otherwise H-covered Si(001)-(2×1) with SB steps (rebonded), reaction Si(SiH3)4(g) → Si(SiH3)3* + SiH3* (dissociative adsorption) at two neighbouring rebonded atoms at a step's foot (bare Si and bare Si), surface cell area 4.73 nm²; r2SCAN+rVV10 (remark: this method missed its lab check on barriers; a barrierless path may exist); activation barrier from the adsorbed state: 0.44 eV; energy of the transition state above the separated reactants: -0.21 eV; reverse activation barrier Ea(rev): 2.64 eV; overall reaction barrier, maximum energy rise from any state to a subsequent state: 0.44 eV
α-cristobalite SiO2(101) with 4.9 single Si-OH groups per nm², reaction O-SiH3* + H2O → O-SiH2(OH)* + H2 (co-reactant's ligand exchange; following O-H* + SiH3(NiPr2) → O-SiH3* + HNiPr2; the grafted Si is bonded to one O of the surface), surface cell area 1.63 nm²; ωB97M-V//r2SCAN+rVV10 with a CCSD(T) cluster correction (remark: r2SCAN+rVV10 missed its lab check on barriers); activation barrier from the adsorbed state: 1.55 eV; energy of the transition state above the separated reactants: 0.91 eV; Ea,rev (from adsorbed products): 2.29 eV